Simulation summary

amorphous InGaZnO4 generated with a cooling rate of 3 K/ps, O atom (bonded to 1 In, 2 Ga and 1 Zn at 1.84 to 2.26 Å), pristine, quenched model 7; r²SCAN (remark: such values missed their lab check; a learned potential made the glass); quadrupole coupling C_Q of ¹⁷O: 2.06 MHz; field-gradient asymmetry η: 0.66